DFT results

crystal	space group	case	experiment	theory	remark	EA [eV]
PbSnO2	P4mm	sheet, 1 layer	-	LDA	doubtful	2.02
ordered Cd0.5Zn0.5Te	P3m1, #156	(11-20) surface, 4.4 Å thick layer	-	PBE0@PBE	-	2.60
rutile germanium dioxide	P4_2/mnm, #136	(101) surface, 7.3 Å thick layer	-	HSE06@PBE	-	5.18
fluorite cadmium fluoride	-	(111) surface, 9.5 Å thick layer	CdF2 (fluorite, Fm-3m): electron affinity = 4 eV (single crystal, photoemission yield)	revPBE+D3(BJ)	-	4.93
rubidium fluoride (RbF)	Fm-3m, #225	(001) surface, 16.4 Å thick layer	-	RPBE	-	0.76
α-quartz SiO2	P3221	(0001) surface, 7.3 Å film	SiO2 (amorphous): electron affinity = 0.9 eV (300 K, approximate)	PBEsol	-	4.92
In2Ga2AlAs5	Cm	(010) surface, 6.2 Å film	-	SCAN	-	4.70
Sn3S2Se4	Cm, #8	isolated sheet, 2-layer slab	-	HSE06@PBE	doubtful	4.96
ordered In0.75Ga0.25Se0.75Te0.125S0.125	-	isolated sheet	-	r2SCAN	doubtful	4.15
chalcopyrite copper aluminum disulfide	-	(110) surface, 7.4 Å thick layer	-	LDA	-	3.79
In2AlN3	Cmc21	(100) surface, 5.1 Å film	-	PBE	-	4.46
SnSSe	P3m1, #156	isolated sheet, 2-layer slab	-	PBE0@PBE	-	4.64